Calculated properties

KAlF4 (potassium tetrafluoroaluminate) (I-4m2), (100) surface, 18.3 Å thick film by PBE -> valence band maximum below the vacuum level 8.9 eV
GaNbO4 (gallium niobate) (C2/m), (100) surface, 6.0 Å thick film by LDA -> valence band maximum below the vacuum level 7.8 eV
Al3P2As (P3m1), (11-20) surface, 9.9 Å film by PBE -> valence band maximum below the vacuum level 5.5 eV
Sb2Te3 (antimony telluride) (Pnma), freestanding sheet, 3-layer-thick film by PBE+D3(BJ) -> valence band maximum below the vacuum level 4.4 eV
Ge3Si (P63mc), (10-10) surface, 3.5 Å film, hydrogen-capped by r2SCAN -> valence band maximum below the vacuum level 5.1 eV
(100) Cu3BrI2 surface (Imm2), 4.2 Å thick film by PBE -> valence band maximum below the vacuum level 4.7 eV
(001) monoclinic zirconia surface (P21/c), 10.4 Å thick film by HSE06@PBE -> valence band maximum below the vacuum level 8.3 eV
SnS2 (tin disulfide) (I-42d), (110) surface, 6.5 Å thick film by PBE0@PBE -> valence band maximum below the vacuum level 7.7 eV; vs lab value: SnS2 (P-3m1): ionisation energy 6.44 eV (single crystal, 300 K, slight surface contamination, possible band bending, XPS)
(10-10) wurtzite zinc sulfide surface, 13.3 Å thick film by PBEsol -> valence band maximum below the vacuum level 6.0 eV; vs lab value: ZnS (phase not stated): ionisation energy 7.5 eV (photothreshold)
clinopyroxene MgGeO3 (C2/c), (001) surface, 7.6 Å film by LDA (remark: doubtful: the cells may differ in a second way, such as a distortion that only some of them made, so their differences needn't come from the stated change) -> valence band maximum below the vacuum level 6.7 eV
(100) tetragonal germanium dioxide surface, 8.9 Å thick film by PBE+D3 -> valence band maximum below the vacuum level 8.4 eV
ordered GaTe0.25Se0.25S0.5 (Cm), freestanding sheet, 2-layer-thick film by rev-vdW-DF2 (remark: doubtful) -> valence band maximum below the vacuum level 5.8 eV
4H-gallium selenide, freestanding sheet, 2-layer-thick film by r²SCAN+D3(BJ) -> valence band maximum below the vacuum level 5.7 eV; vs lab value: GaSe (phase not stated): ionisation energy 5.4 eV
ZrSSe (P3m1), freestanding sheet, 3-layer-thick film by vdW-DF-C09 (remark: doubtful) -> valence band maximum below the vacuum level 5.5 eV
(110) HfSnS4 surface (I41/a), 6.6 Å thick film by WC -> valence band maximum below the vacuum level 5.4 eV
(110) zinc-blende cadmium sulfide surface (F-43m), 14.4 Å thick film by HSE06@PBE -> valence band maximum below the vacuum level 6.6 eV; vs lab value: CdS (phase not stated): ionisation energy 6.7 eV (single crystal, (110) face, 1x1 surface)